Computed values

| Crystal | Symmetry | Case | Theory | Remark | Result |
|---|---|---|---|---|---|
| ordered Hg$_{0.5}$Zn$_{0.5}$Te | R3m | under biaxial strain of +1.2% in the (11-20) plane | Stillinger-Weber (force field) | without LO-TO splitting | highest zone-center phonon frequency 263 cm-1 |
| Ti$_4$HgPbC$_2$ | P-6m2 | under biaxial strain of -1% in the (11-20) plane | DFT-PBEsol | - | lattice constant a 3.117 Å; lattice constant c 13.74 Å; density 8.886 g/cm³; mean distance to the nearest neighbour 2.315 Å; shortest distance from Pb to its first shell of neighbours 2.975 Å; longest distance from Pb to its first shell of neighbours 3.153 Å |
| ZnSe | P4/nmm | -3% biaxial strain in the (001) plane | PET-MAD-S 1.6+D3(BJ) (machine-learned potential) | - | energy relative to the unstrained cell 9.329 meV/atom; mean in-plane stress, positive in tension -2.391 GPa |
| TaW | R-3m | - | DFT-r2SCAN | - | volume 17 Å³/atom |
| simple cubic Bi | Pm-3m | - | vdW-DF | - | density of states within about 0.2 eV of the Fermi level 0.631 states/eV per atom; mean Fermi velocity 15.35 10⁵ m/s |
| CdHg$_3$STe$_3$ | Pmm2 | uniaxial [100] strain of +1.5% | Stillinger-Weber (force field) | - | lowest optical phonon at the zone centre (negative if imaginary) 42.35 cm⁻¹ |
| Ge4S2SeTe | Cm | -1.5% uniaxial strain along [001] | DFT-PBEsol | - | longest distance from Ge to its first shell of neighbours 3.051 Å; mean transverse strain 0.526 % |
| CsCl-type CoSi | Pm-3m | - | DFT-PBE | - | density of states within about 0.2 eV of the Fermi level 0.846 states/eV per atom; spin polarisation near the Fermi level -57.43 %; largest spin moment on one atom 0.552 μB |
| KSrZrNbO$_6$ | P4/nmm | under biaxial strain of +2.25% in the (001) plane | DFT-r2SCAN | - | lattice constant a 5.903 Å; lattice constant c 8.089 Å; density 4.794 g/cm³; mean distance to the nearest neighbour 2.196 Å; shortest distance from K to its first shell of neighbours 2.902 Å; longest distance from K to its first shell of neighbours 2.953 Å |
| W$_3$GeSi$_5$ | Cm | uniaxial [010] strain of +1.5% | DFT-PBE | - | calculated band gap 0.0 eV |
| Mg$_2$YPO$_2$ | I4/mmm | - | DFT (LDA) | - | density of states within about 0.2 eV of the Fermi level 0.019 states/eV per atom |
| PbVO$_3$ | P4mm | - | SCAN | - | largest spin moment on one atom 0.987 μB |